Calculated properties

cubic Ag in Fm-3m, #225 by PBE → density of states within about 0.4 eV of the Fermi energy 0.290 states/eV per atom, Voigt–Reuss–Hill shear modulus 27.97 GPa, Young's modulus E in the Hill approximation 76.14 GPa, elastic constant C11 111.6 GPa, elastic constant C12 81.17 GPa, elastic constant C44 42.02 GPa [experiment: shear modulus 28 GPa (single crystal), Young's modulus 76 GPa (fcc), C11 124 GPa (fcc, 298 K), C12 93.4 GPa (A1, single crystal, 298 K, adiabatic), C44 46 GPa (fcc, single crystal)]
rhombohedral ordered In0.5Ga0.5S in R3m, #160, ultrathin sheet, 2 layers thick by PBE+D3(BJ) → cleaving energy 0.31 J/m²
rhombohedral Zr2HfSe6 in R-3, #148, ultrathin sheet, 2 layers thick by PBE+D3(BJ) → electron affinity χ 5.17 eV
orthorhombic TaAlO4(010) surface in Pbcn, #60, 16.9-Å-thick slab by PBEsol → computed bandgap 3.29 eV
rock-salt LiF, lithium-site silver, 1 out of 16 by PBEsol → lattice constant a 4.109 Å, average bond length at the dopant site (6 nearest neighbors) 2.280 Å, relative change in volume per atom 8.271 %
BiIn, slab model of the (110) surface, thickness ~10 Å, P replacing the outermost Bi atoms by HSE06 → computed bandgap 0.29 eV
cubic Si3C5 in P-43m, #215 by revPBE → average volume per atom 9.3 A^3/atom
SrCO3 in Pnma, (110) surface, 11.2 Å film by PBE0@PBE → valence band maximum below the vacuum level 7.40 eV
TiCrO4 in Cmmm, (100) surface, 6.4 Å film by optB88-vdW → computed bandgap 0.00 eV
tetragonal ordered HfSn0.5Si0.5O4 in I-4m2, #119, tin-site zirconium, 1 out of 4 by LDA → lattice constant a 6.634 Å, c-axis lattice parameter 6.329 Å, average bond length at the dopant site (4 nearest neighbors) 1.915 Å, relative change in volume per atom 0.196 %
orthorhombic IrSbS(100) surface in Pmn21, #31, 7.7-Å-thick slab by LDA → electron work function 5.20 eV
CaGaGe in P63/mmc, Al substituting for Ge, 1 in 12 by PBEsol → density of states within about 0.4 eV of the Fermi energy 0.206 states/eV per atom